At the r2SCAN+rVV10 level, a metal-ferroelectric-metal stack of (001)-oriented Pca2_1 Hf0.5Zr0.5O2 and Si-terminated CoSi2(001) at zero bias (8 cation planes thick, ordered alloy, fluorite-type CoSi2 strained to fit the film, abrupt single-domain model, polarization counted from cubic fluorite, with 1/2 O added and 1/2 H added for each outermost cation at its top interface, polarized away from the top interface) (remark: not checked against measurements; the electrode is strained by up to 5.1%; an electrode reconstructed; includes any change in the interface's reconstruction) shows an interface hydroxylation energy vs. O2 and H2 at 0 K, without corrections of -4.73 eV per OH added. At the rev-vdW-DF2 level, an ordered monolayer of the alcohol C10H5F17O (R-OH → RO* + ½ H2, R = 1H,1H,2H,2H-perfluorodecyl) on bare (111)-oriented platinum surface (3.75 molecules per nm², 1 per cell) (remark: not checked against measurements) shows an average reaction energy per adsorbate (uncoated surface and gas as reference, negative = favourable) of -0.16 eV, a ΔE_rxn per unit area (vs uncoated surface + gas, negative if exothermic) of -0.6 eV/nm² and a substrate work function before coating of 5.99 eV. At the HSE06 + one-dimensional multiphonon theory level, the complex formed by calcium replacing gallium and a missing gallium atom in monoclinic gallium oxide (on the Ga site with 4 O neighbours at a mean 1.84 Å and the Ga site with 6 O neighbours at a mean 2.00 Å, net spin 2 μB at charge +2 and 1 μB at charge +1, in a metastable form at charge +2 and +1) (remark: one charge is never the lowest (negative U); the same atoms are lower as another defect; may be a broken-symmetry spin state; the carrier changes its orbital on the way; the host also self-traps holes; from an extrapolated curve; the repulsion is overstated; such values missed their lab check badly, and real capture can be far faster) shows a hole capture cross-section σp at 300 K via direct multiphonon emission, defect charge q = +1 before capture of 7.5e-23 cm², a hole capture cross-section σp at 450 K via direct multiphonon emission, defect charge q = +1 before capture of 2.2e-21 cm², a nonradiative hole capture coefficient at 300 K, direct multiphonon emission, for a centre initially in charge state +1 of 4.5e-16 cm³/s and an activation energy of the hole capture cross section near 300 K for charge state +1 of 0.24 eV. According to r²SCAN, the complex formed by boron replacing aluminum and hafnium replacing aluminum in wurtzite aluminum nitride (P63mc, no. 186) (charge -1, C1 symmetry, atom: the defect's B, with 3 N, 1 Al and 1 Hf as neighbours) (remark: the ground state's spin is unsure) has an ωE (stiffest axis, all other atoms clamped) of 711 cm⁻¹, a single-atom vibrational frequency along the axis of intermediate stiffness with all other atoms frozen of 583 cm⁻¹ and a lowest principal Einstein frequency of the atom with the rest of the lattice held fixed of 558 cm⁻¹. According to r2SCAN+rVV10, antipolar orthorhombic (Pbca) ZrO2 with Ga on 6.25% of the cation sites and compensating vacancies on 1.56% of the O sites (clamped to the polar phase's (111) plane at -1% biaxial strain, in its own lowest orientation, one quasi-random Zr30Ga2O63 cell) has a volume per cation site of 33.10 Å3 and a mean in-plane stress (tensile positive) of -3.3 GPa. According to r²SCAN, silver replacing silicon in zinc-blende Si0.5Ge0.5 (F-43m, no. 216) (an ordered alloy, net spin 1 μB at charge 0 and 2 μB at charge -1) (remark: the spin is unsure; the carrier changes its orbital on the way; from an extrapolated curve; such barriers missed their lab check, and real ones can be far lower) has a ΔEb for hole capture, q = -1 (classical, from potential energy curves along the configuration coordinate) of 0.40 eV. At the RPBE//rev-vdW-DF2 level, Si3H8* → SiH3SiHSiH3* + H* on Mo3Si(110), Si-terminated, 3.0 CO nm⁻² precoverage (1.35 nm² cell) (remark: an adsorbate has partly split) shows a reverse activation energy relative to the separately adsorbed products of 0.87 eV. According to LAK with a full core hole on r2SCAN geometries, an O atom (neighbours Ga at 1.83 Å (which has 4 O), Zn at 1.96 Å (4 O), Zn at 1.99 Å (4 O), Zn at 2.44 Å (5 O)) in non-crystalline Ga-Zn oxide of metal composition Ga:Zn = 1:5 (defect-free, quenched sample 7, 1 eV broadening, energy scale calibrated to ZnO's measured peak) (remark: not checked against measurements; a learned potential made the glass) has a cross section at the 1st of 3 maxima in the O K-edge NEXAFS spectrum of 0.94 Mb, an O K-edge absorption cross section at the 2nd of 3 peaks of 0.80 Mb and a maximum cross-section of the 3rd of 3 peaks in the O K-edge absorption spectrum of 0.48 Mb. At the r²SCAN level, a Zn atom (bonded to 4 O; 3.81 Å from the defect) at an O vacancy holding one H (charge -1; as H on metal; the missing O was bonded to 2 Ga and 1 Zn; nearest metals Ga at 1.2 Å, Ga at 1.7 Å, Zn at 2.7 Å, Ga at 3.5 Å and Zn at 3.6 Å) in non-crystalline Ga-Zn oxide of metal composition Ga:Zn = 1:1 (remark: such values missed their lab check; a learned potential made the glass; metals trap two of the electrons) shows a C_Q(⁶⁷Zn) of 18.6 MHz and an electric-field-gradient (EFG) asymmetry η of 0.61. According to ωB97M-V//ωB97X-D3(BJ), gaseous PdCl2(cod) (name: dichloro(1,5-cyclooctadiene)palladium) (remark: not checked against measurements) has a vertical ionization potential of 9.10 eV, an adiabatic ionization potential of 8.59 eV, an EA (vertical) of 1.27 eV, an EA (adiabatic, to the rearranged anion) of 2.13 eV and a vertical detachment energy of the rearranged anion of 3.38 eV. According to r2SCAN+rVV10, the reaction Al(CF3COO)3* → Al vacancy + Al(CF3COO)3(g) at a top Al atom (originally bonded to 3 O and 3 F) on fluorinated α-Al2O3(0001), with 15.3 F per nm² (1.37 nm² cell) (remark: not checked against measurements) has an E_des(etch product) of 3.45 eV. According to r²SCAN, the complex formed by nitrogen in an interstitial position and a missing aluminum atom in Al8Mo3 (C2/m, no. 12) (vacancy on the 4i Al site whose nearest neighbor is Mo at 2.55 Å, cell with β = 101°) (remark: not checked against measurements) has a formation energy relative to the most stable N site in the extreme Al-rich limit, where a native defect has zero formation energy of 2.02 eV, a formation energy relative to the most stable N site in the extreme Mo-rich limit, where a native defect has zero formation energy of 0.67 eV and a formation energy above that of the most favorable N site, for chemical potentials at the middle of their allowed range of 1.19 eV. At the transition-state theory with Eckart tunneling on ωB97M-V//ωB97X-D3(BJ) level, the gas-phase abstraction Ni(EtCp)2 + F → Ni(cyclo[C(CHCH3)CHCHCHCH])(EtCp) + HF (remark: not checked against measurements; in ωB97M-V at 300 °C it's limited by collisions, so only an upper bound; overstated, as the saddle lies below the reactants) shows a log₁₀[k∞(100 °C)/(cm³ molec⁻¹ s⁻¹)] of -9.3, a log₁₀[k∞(200 °C)/(cm³ molec⁻¹ s⁻¹)] of -9.2, a log₁₀[k∞(300 °C)/(cm³ molec⁻¹ s⁻¹)] of -9.2 and a log₁₀[k∞(400 °C)/(cm³ molec⁻¹ s⁻¹)] of -9.2. At the PBE0-D3(BJ) on r2SCAN+rVV10 geometries level, one Kr atom in La2Si2O7 (amorphous) (at one cell's bottleneck, centred 1.67 Å from the nearest atom of the undisturbed glass, closest contact Kr to O 2.85 Å) (remark: not checked against measurements; a learned potential made the glass; bonds of the glass change; a lower path may be missing; the top is approximate, as no saddle converged) shows a percolation barrier for permeation through the glass, measured from the free gas of 3.03 eV and an overall diffusion barrier along the optimal minimum-energy path (MEP) through the glass, referenced to the lowest-energy site of 2.02 eV. According to PBEsol, adsorbed atomic Cl on the (110) surface of NiAl (Pm-3m) (unreconstructed, with the step along [1-11], on the vicinal (5 4 -1) surface with terraces 10.5 Å wide, one Cl per 9.9 Å of step, with Cl at the step, bonded to 1 Ni of the step's edge, 1 Al of the terrace and 1 Ni of the terrace) has a height relative to the unrelaxed step edge of 1.76 Å, a lateral offset from the unrelaxed step edge toward the lower terrace of -1.44 Å and a shortest chlorine-nickel distance of 2.29 Å. According to r2SCAN+rVV10//rev-vdW-DF2, N2O* → NO* + N* on Ru(0001) precovered with 5.9 CH3/nm² (1.02 nm² cell) (remark: not checked against measurements) has a reaction energy relative to isolated adsorbed species, without coadsorbate interactions of -2.17 eV.